Computed values

Y₂B₃C₂ in No. 65 | r²SCAN | one-dimensional rms displacement of Y atoms at 0 K: 0.035 Å | one-dimensional rms displacement of B atoms at 0 K: 0.059 Å | one-dimensional rms displacement of C atoms at 0 K: 0.054 Å
NaInS2 in R-3m | r²SCAN | one-dimensional rms displacement of Na atoms at 0 K: 0.071 Å | one-dimensional rms displacement of In atoms at 0 K: 0.039 Å | one-dimensional rms displacement of S atoms at 0 K: 0.052 Å
vanadium monotelluride in No. 129 | r2SCAN+rVV10 | one-dimensional rms displacement of V atoms at 0 K: 0.044 Å | one-dimensional rms displacement of Te atoms at 0 K: 0.040 Å
Cu3PSe4 in Pmn21 | r²SCAN | one-dimensional rms displacement of Cu atoms at 0 K: 0.053 Å | one-dimensional rms displacement of P atoms at 0 K: 0.047 Å | one-dimensional rms displacement of Se atoms at 0 K: 0.042 Å
C₄H₆CdO₂S₄ in No. 15 | r2SCAN+rVV10 | one-dimensional rms displacement of Cd atoms at 0 K: 0.052 Å | one-dimensional rms displacement of H atoms at 0 K: 0.157 Å | one-dimensional rms displacement of C atoms at 0 K: 0.070 Å | one-dimensional rms displacement of O atoms at 0 K: 0.069 Å | one-dimensional rms displacement of S atoms at 0 K: 0.061 Å
olivine-type Tm₂ZnS₄ | r²SCAN | one-dimensional rms displacement of Tm atoms at 0 K: 0.035 Å | one-dimensional rms displacement of Zn atoms at 0 K: 0.048 Å | one-dimensional rms displacement of S atoms at 0 K: 0.051 Å
pyroxene CaZnGe₂O₆ | r²SCAN | one-dimensional rms displacement of Ca atoms at 0 K: 0.049 Å | one-dimensional rms displacement of Zn atoms at 0 K: 0.042 Å | one-dimensional rms displacement of Ge atoms at 0 K: 0.035 Å | one-dimensional rms displacement of O atoms at 0 K: 0.057 Å
V₂₃C₆ in No. 225 | r²SCAN | one-dimensional rms displacement of V atoms at 0 K: 0.039 Å | one-dimensional rms displacement of C atoms at 0 K: 0.054 Å